Calculated properties

Q: What does LDA (VWN) give for In substituting for Al (site 2 of 2) in D022 NbAl3 [I4/mmm] (6.67% In)?
A: The density of states within about 0.4 eV of the Fermi energy is 0.189 states/eV per atom.

Q: What does v2-sregTM give for Mn substituting for Pt in L10 CoPt [P4/mmm] (25% Mn)?
A: The density of states within about 0.4 eV of the Fermi energy is 0.818 states/eV per atom, the spin polarisation of the electronic states near the Fermi level is -51.35 %, the net μ_spin per cell is 12.53 μB and the largest local spin magnetic moment μ_spin is 3.619 μB.

Task: estimate the DFT (r2SCAN) result for a H_i^× center in CrCu6O8 [Fm-3m] (30-site supercell) (remark: doubtful: the cells may be in different spin or electronic states, so their differences needn't come from the stated change).
Answer: density of states within about 0.4 eV of the Fermi energy 0.264 states/eV per atom, spin polarisation of the electronic states near the Fermi level 11.41 %, net μ_spin per cell 4.19 μB and largest local spin magnetic moment μ_spin 2.635 μB

Task: estimate the optB88-vdW result for Zn substituting for Mg in BaCa2Mg2Sn2 [R-3m] (1 in 8).
Answer: density of states within about 0.4 eV of the Fermi energy 0.238 states/eV per atom

Task: estimate the DFT (r2SCAN) result for a Ti_Y center in Pd4Pt2Y2B [I4/mmm] (dopant: Ti, 25%).
Answer: density of states within about 0.4 eV of the Fermi energy 0.419 states/eV per atom, spin polarisation of the electronic states near the Fermi level 23.31 %, net μ_spin per cell 1.581 μB and largest local spin magnetic moment μ_spin 1.136 μB

Task: estimate the vdW-DF3-opt2 result for a Nb_Ta center in TaTi7C4 [R3m] (substitution level 1/4).
Answer: density of states within about 0.4 eV of the Fermi energy 0.594 states/eV per atom

Task: estimate the DFT (r2SCAN) result for PdTa3 [Pm-3n] (remark: doubtful: the average over energy may be far from the value at the Fermi level itself, and can even change the other way).
Answer: density of states within about 0.4 eV of the Fermi energy 0.956 states/eV per atom

Task: estimate the DFT (r2SCAN) result for Sn substituting for Al in SrAlSi2 [P-3m1] (12.5% Sn).
Answer: density of states within about 0.4 eV of the Fermi energy 0.182 states/eV per atom